According to r2SCAN+rVV10, D0a NbNi3 (+2% [010] uniaxial strain, lateral dimensions fixed) has a density of states N(E) averaged over approximately E_F ± 0.2 eV of 0.647 states/eV per atom, a strain energy E_s of 5.654 meV atom⁻¹ and a uniaxial stress σ (positive in tension) of 7.348 GPa.